| Compound | Symmetry | Case | Method | Remark | Result |
|---|---|---|---|---|---|
| monoclinic hafnia | P2_1/c, #14 | Hg incorporated on the Hf sublattice, net magnetization 0 μB (q = 0), 1 μB (q = -1) | DD-r2SCAN | a lower electronic state was found; such values missed their lab check | classical (Franck-Condon) emission energy for radiative electron capture at charge 0 0.54 eV; vertical defect-to-conduction-band transition energy, initial charge -1 6.55 eV |
| alpha-quartz silica | P3_221, #154 | Be incorporated on the Si sublattice, net magnetization 1 μB (q = -1), 0 μB (q = -2) | DD-r2SCAN | such values missed their lab check | classical (Franck-Condon) emission energy for radiative electron capture at charge -1 3.44 eV; vertical defect-to-conduction-band transition energy, initial charge -2 6.88 eV; vertical emission energy for radiative capture of a hole by the defect in charge state -2 3.70 eV; vertical absorption energy for exciting a valence band electron to the defect at charge -1 7.14 eV |
| 4H-silicon carbide | P6_3mc, #186 | B in an interstitial position, net magnetization 1 μB (q = +2), 0 μB (q = +1) | HISS | such values missed their lab check | classical (Franck-Condon) emission energy for radiative electron capture at charge +2 1.31 eV; vertical defect-to-conduction-band transition energy, initial charge +1 2.52 eV; vertical emission energy for radiative capture of a hole by the defect in charge state +1 1.16 eV; vertical absorption energy for exciting a valence band electron to the defect at charge +2 2.37 eV |
| c-silicon | - | Cu substitutional, net magnetization 1 μB (q = 0), 0 μB (q = -1) | DFT-r2SCAN | the spin is unsure; such energies were too low in their lab check | classical (Franck-Condon) emission energy for radiative electron capture at charge 0 0.38 eV; vertical defect-to-conduction-band transition energy, initial charge -1 0.52 eV; vertical emission energy for radiative capture of a hole by the defect in charge state -1 0.26 eV; vertical absorption energy for exciting a valence band electron to the defect at charge 0 0.40 eV |
| wurtzite GaN | P63mc | interstitial Pt, net spin 0 μB at charge +4 and 1 μB at charge +3 | DFT-HSE06 | one charge is never the lowest (negative U); such energies were too low in their lab check | classical (Franck-Condon) emission energy for radiative electron capture at charge +4 2.03 eV; vertical absorption energy for exciting a valence band electron to the defect at charge +4 1.18 eV |
| beta-Si3N4 | P63/m | interstitial Si, net spin 0 μB at charge +2 and 1 μB at charge +1 | DFT-r2SCAN | such energies were too low in their lab check | classical (Franck-Condon) emission energy for radiative electron capture at charge +2 2.72 eV; vertical defect-to-conduction-band transition energy, initial charge +1 4.10 eV; vertical emission energy for radiative capture of a hole by the defect in charge state +1 0.89 eV; vertical absorption energy for exciting a valence band electron to the defect at charge +2 2.27 eV |
| zinc blende Si0.5Ge0.5 | F-43m, #216 | defect pair of a Ge vacancy defect and Sb incorporated on the Si sublattice, ordered compound, not a random alloy, M_tot(q = -1) = 0 μB, M_tot(q = -2) = 1 μB | HISS | it has rearranged away from the named sites; the same atoms are lower as another defect; a lower electronic state was found; such values missed their lab check | classical (Franck-Condon) emission energy for radiative electron capture at charge -1 0.27 eV; vertical defect-to-conduction-band transition energy, initial charge -2 0.67 eV; vertical emission energy for radiative capture of a hole by the defect in charge state -2 0.68 eV; vertical absorption energy for exciting a valence band electron to the defect at charge -1 1.08 eV |
| corundum (aluminum oxide) | - | Rh in an interstitial position, net magnetization 1 μB (q = 0), 0 μB (q = -1) | DD-r2SCAN | such values missed their lab check | classical (Franck-Condon) emission energy for radiative electron capture at charge 0 1.01 eV; vertical defect-to-conduction-band transition energy, initial charge -1 5.18 eV; vertical emission energy for radiative capture of a hole by the defect in charge state -1 4.96 eV; vertical absorption energy for exciting a valence band electron to the defect at charge 0 9.14 eV |
| ordered Hf0.5Zr0.5O2 | Pc, #7 | Pt incorporated on the Hf sublattice, net magnetization 1 μB (q = +1), 0 μB (q = 0) | DD-r2SCAN | such values missed their lab check | classical (Franck-Condon) emission energy for radiative electron capture at charge +1 3.88 eV; vertical defect-to-conduction-band transition energy, initial charge 0 5.93 eV |
| monoclinic ZrO2 | P21/c | Mo on Zr's site, net spin 0 μB at charge +2 and 1 μB at charge +1 | HISS | such values missed their lab check | classical (Franck-Condon) emission energy for radiative electron capture at charge +2 2.75 eV; vertical defect-to-conduction-band transition energy, initial charge +1 4.83 eV |
| bixbyite indium(III) oxide | Ia-3, #206 | P incorporated on the O sublattice, net magnetization 1 μB (q = +2), 0 μB (q = +1) | HISS | it has rearranged away from the named sites; one charge is never the lowest (negative U); such values missed their lab check | classical (Franck-Condon) emission energy for radiative electron capture at charge +2 0.54 eV; vertical defect-to-conduction-band transition energy, initial charge +1 2.44 eV |
| zinc blende gallium arsenide | - | Re incorporated on the Ga sublattice, net magnetization 1 μB (q = +1), 0 μB (q = 0) | DD-r2SCAN | such values missed their lab check | classical (Franck-Condon) emission energy for radiative electron capture at charge +1 0.97 eV; vertical defect-to-conduction-band transition energy, initial charge 0 1.11 eV; vertical emission energy for radiative capture of a hole by the defect in charge state 0 0.23 eV; vertical absorption energy for exciting a valence band electron to the defect at charge +1 0.37 eV |
| beta-Ga2O3 | C2/m | Ag on Ga's site, on the Ga site with 6 O neighbours at a mean 2.00 Å, net spin 2 μB at charge 0 and 1 μB at charge -1 | HISS | the host also self-traps holes; such values missed their lab check | vertical emission energy for radiative capture of a hole by the defect in charge state -1 1.58 eV; vertical absorption energy for exciting a valence band electron to the defect at charge 0 3.80 eV |
| hexagonal lanthana | - | Mn incorporated on the La sublattice, net magnetization 1 μB (q = +3), 2 μB (q = +2) | DD-r2SCAN | the spin is unsure; may be a broken-symmetry spin state; such values missed their lab check | classical (Franck-Condon) emission energy for radiative electron capture at charge +3 3.81 eV |
| w-aluminum nitride | - | Ca incorporated on the Al sublattice, net magnetization 2 μB (q = +1), 1 μB (q = 0) | DD-r2SCAN | such values missed their lab check | classical (Franck-Condon) emission energy for radiative electron capture at charge +1 4.79 eV; vertical defect-to-conduction-band transition energy, initial charge 0 6.46 eV; vertical emission energy for radiative capture of a hole by the defect in charge state 0 0.18 eV; vertical absorption energy for exciting a valence band electron to the defect at charge +1 1.86 eV |